Formula & Space group & Method & Result \\
\hline
platinum telluride PtTe & R$\bar{3}$m, No. 166 & r2SCAN+D4 & formation energy per atom -0.38 eV per atom \\
BiIrBa₃ & Cmcm & r2SCAN+rVV10 & net spin moment 0.00 Bohr magnetons per atom \\